DFT results

According to RPBE//rev-vdW-DF2, the reaction Al(EtCp)(CH3)* → Al(EtCp)* + CH3* on Al-terminated RuAl(100) has a barrier height from the adsorbed reactant to the transition state of 1.25 eV. At the RPBE//rev-vdW-DF2 level, TaNBr_ad → TaBr_ad + N_ad on TaN(10-11) (ε phase, N termination) (remark: the saddle has no imaginary mode on a rigid slab) shows a barrier height from the adsorbed reactant to the transition state of 1.36 eV. At the optB88-vdW//rev-vdW-DF2 level, the surface reaction SiClI3* → SiI3* + Cl* on the Si-terminated MnP-type RhSi(011) surface (axes b < a < c) (remark: the same calculation in rev-vdW-DF2 missed its lab check; the path may rise further; only an estimate, as no saddle converged; a reactant or product has no intact minimum) shows a barrier height from the adsorbed reactant to the transition state of 0.10 eV and a saddle-point energy with respect to the gaseous reactant of -0.95 eV. According to RPBE//rev-vdW-DF2, the reaction Ni(CH2CHCH2)(Cp)* → Ni(cyclo[CCHCHCHCH])(CH2CHCH2)* + H* on Al/Ni-terminated NiAl(110) precovered with 2.1 CH2CHCH2 per nm² (lateral cell area: 0.94 nm²) (remark: the reactant is unbound in this method, so this means little) has a barrier height from the adsorbed reactant to the transition state of 1.47 eV. According to r²SCAN+rVV10//rev-vdW-DF2, the reaction Pt(acac)* → Pt(CH3C(O)CHC(CH2)O)* + H* on Si-terminated PtSi(011) (axes b < a < c) (acac: acetylacetonate) (remark: the same calculation in rev-vdW-DF2 missed its lab check; the barrier may be too low, as DFT didn't follow the whole path) has a barrier height from the adsorbed reactant to the transition state of 1.05 eV. At the r²SCAN+rVV10//rev-vdW-DF2 level, SiCl3CH3(ads) → CH3(ads) + SiCl3(ads) on IrSi(011) with Si termination, axes b < a < c (remark: the same calculation in rev-vdW-DF2 missed its lab check; only an estimate, as no saddle converged) shows a barrier height from the adsorbed reactant to the transition state of 1.23 eV and a saddle-point energy with respect to the gaseous reactant of 0.65 eV. At the optB88-vdW//rev-vdW-DF2 level, the reaction W((CH3)3CN)2(N(CH3)2)2* → W(CH3C(CH2)(CH3)N)((CH3)3CN)(N(CH3)2)2* + H* on Si-terminated tetragonal WSi2(112) (remark: the same calculation in rev-vdW-DF2 missed its lab check) shows a barrier height from the adsorbed reactant to the transition state of 1.77 eV and a saddle-point energy with respect to the gaseous reactant of -1.15 eV. According to r²SCAN+rVV10//rev-vdW-DF2, CH2CHCO(a) → CHCHCO(a) + H(a) on the Ru(0001) facet (remark: the same calculation in rev-vdW-DF2 missed its lab check) has a barrier height from the adsorbed reactant to the transition state of 0.20 eV. According to optB88-vdW//rev-vdW-DF2, SiBrI_ads → SiBr_ads + I_ads on silicon-terminated Mo3Si(110) (remark: the same calculation in rev-vdW-DF2 missed its lab check) has a barrier height from the adsorbed reactant to the transition state of 0.16 eV. At the rev-vdW-DF2 level, the reaction cyclo[CH(SiCl3)CHCHCHCH]* → cyclo[CH(SiCl2)CHCHCHCH]* + Cl* on Si-terminated NbSi2(10-12) (remark: this method missed its lab check; the surface itself rearranges) shows a barrier height from the adsorbed reactant to the transition state of 1.36 eV and a saddle-point energy with respect to the gaseous reactant of -0.03 eV. At the RPBE//rev-vdW-DF2 level, the reaction Mo(HF)(NH)F* → Mo(NH)F* + HF* on Mo/N-terminated β-Mo2N(001) shows a barrier height from the adsorbed reactant to the transition state of 0.13 eV. At the RPBE//rev-vdW-DF2 level, the elementary step cyclo[CH(SiCl2)CHCHCHCH]_ads → Cp_ads + SiCl2_ads at the cobalt/silicon-terminated CoSi2(110) surface (remark: the saddle has no imaginary mode on a rigid slab) shows a barrier height from the adsorbed reactant to the transition state of 0.91 eV. According to RPBE//rev-vdW-DF2, the reaction TiCp(NH)Cl3* → TiCpCl3* + NH* on N/Ti-terminated TiN(100) has a barrier height from the adsorbed reactant to the transition state of 1.71 eV. At the rev-vdW-DF2 level, the dissociation of adsorbed TiCl into adsorbed Ti and Cl on the Al-terminated γ-TiAl(110) surface (remark: this method missed its lab check) shows a barrier height from the adsorbed reactant to the transition state of 0.96 eV. According to optB88-vdW//rev-vdW-DF2, the bond-breaking step that turns adsorbed SiFN(CH3)2 into adsorbed SiN(CH3)2 plus fluorine adatom on Ni/Si-terminated NiSi(111) (remark: the same calculation in rev-vdW-DF2 missed its lab check; the surface itself rearranges) has a barrier height from the adsorbed reactant to the transition state of 0.91 eV. According to optB88-vdW//rev-vdW-DF2, AlH2(a) → AlH(a) + H(a) on the Pt(111) facet (remark: the same calculation in rev-vdW-DF2 missed its lab check; a bond is so stretched that an adsorbate may be little more than its pieces) has a barrier height from the adsorbed reactant to the transition state of 0.03 eV. At the rev-vdW-DF2 level, the reaction CNH* → NH* + C* on Si-terminated Mo5Si3(110) (remark: this method missed its lab check) shows a barrier height from the adsorbed reactant to the transition state of 1.35 eV. At the RPBE//rev-vdW-DF2 level, Cl loss from SiCl3CH3* to give SiCl2CH3* and Cl* on the Si-terminated (10-11) facet of hexagonal-phase MoSi2 (remark: the reactant is unbound in this method, so this means little) shows a barrier height from the adsorbed reactant to the transition state of 1.16 eV. According to r²SCAN+rVV10//rev-vdW-DF2, the reaction H2* → 2 H* on Al/Sc-terminated Al3Sc(111) precovered with 13.8 Al per nm² (1.16 nm² cell) (remark: the same calculation in rev-vdW-DF2 missed its lab check on clean surfaces' barriers; only an estimate, as no saddle converged) has a barrier height from the adsorbed reactant to the transition state of 0.68 eV, a reverse activation energy relative to the separately adsorbed products of 0.61 eV and a saddle-point energy with respect to the gaseous reactant of 0.65 eV. According to optB88-vdW//rev-vdW-DF2, the reaction CH* → C* + H* on Si-terminated ZrSi2(021) (axes c < a < b) (remark: the same calculation in rev-vdW-DF2 missed its lab check) has a barrier height from the adsorbed reactant to the transition state of 1.60 eV. According to rev-vdW-DF2, Si(CH3)2(a) → SiCH3(a) + CH3(a) on the cobalt (0001) surface (remark: this method missed its lab check) has a barrier height from the adsorbed reactant to the transition state of 0.48 eV. At the optB88-vdW//rev-vdW-DF2 level, the dissociation of Ta(CH3C(CH2)(CH3)N)* into Ta* and CH3C(CH2)(CH3)N* on Al-terminated Al3Ta(110) (remark: the same calculation in rev-vdW-DF2 missed its lab check; the surface itself rearranges) shows a barrier height from the adsorbed reactant to the transition state of 1.98 eV. At the rev-vdW-DF2 level, Mo(PF)F(a) → MoF(a) + PF(a) on the molybdenum (110) surface (remark: this method missed its lab check) shows a barrier height from the adsorbed reactant to the transition state of 0.88 eV. According to optB88-vdW//rev-vdW-DF2, the reaction Ir(MeCp)(chd)* → Ir(chd)* + (MeCp)* on Ir(111) precovered with 3.7 NH per nm² (1.61 nm² cell, chd: 1,3-cyclohexadiene) (remark: the same calculation in rev-vdW-DF2 missed its lab check on clean surfaces' barriers; the search may have missed a lower arrangement of the layer; DFT didn't follow the whole path) has a barrier height from the adsorbed reactant to the transition state of 1.10 eV. According to RPBE//rev-vdW-DF2, CHC(ads) → CH(ads) + C(ads) on mixed-terminated (Al/Ir) IrAl(110) has a barrier height from the adsorbed reactant to the transition state of 2.31 eV. According to RPBE//rev-vdW-DF2, the elementary reaction Al(CH3)2Cl* → Al(CH3)Cl* + CH3* on the Al-terminated (001) surface of θ-phase CuAl2 with copper preadsorbed at 21.9 atoms/nm² (lateral cell area: 1.46 nm²) (remark: the surface itself rearranges; the layer rearranges into a lower form than its reference; an adsorbed state may be short-lived; it may split as it lands; the layer has a lower arrangement that the search missed; the barrier may be too high, as the path starts above the reactants' lowest state; counts from the reactant's rearranged layer; the top may be too high, as its layer is in a higher form than the reactant's; the layer is metastable) has a barrier height from the adsorbed reactant to the transition state of 0.98 eV. According to r²SCAN+rVV10//rev-vdW-DF2, CH3Br_ads → CH3_ads + Br_ads on silicon-terminated TaSi2(10-12) (remark: the same calculation in rev-vdW-DF2 missed its lab check) has a barrier height from the adsorbed reactant to the transition state of 0.95 eV and a saddle-point energy with respect to the gaseous reactant of 0.47 eV. At the RPBE//rev-vdW-DF2 level, the reaction CH3O* → HCHO* + H* on Si/Ti-terminated C54-TiSi2(131) (axes a < b < c) (remark: the surface itself rearranges; the barrier may be too low, as DFT didn't follow the whole path) shows a barrier height from the adsorbed reactant to the transition state of 1.75 eV. At the rev-vdW-DF2 level, Rh(C2H5)(CO)2(a) → Rh(CO)2(a) + C2H5(a) on the rhodium (111) surface (remark: this method missed its lab check) shows a barrier height from the adsorbed reactant to the transition state of 0.43 eV. At the optB88-vdW//rev-vdW-DF2 level, the CHNH2* → NH2* + CH* reaction on nickel-terminated δ-Ni2Si(100) (axes b < a < c) (remark: the same calculation in rev-vdW-DF2 missed its lab check) shows a barrier height from the adsorbed reactant to the transition state of 1.38 eV. According to RPBE//rev-vdW-DF2, SiCl3F_ads → SiCl2F_ads + Cl_ads on silicon-terminated NiSi2(111) (remark: the reactant is unbound in this method, so this means little) has a barrier height from the adsorbed reactant to the transition state of 1.02 eV.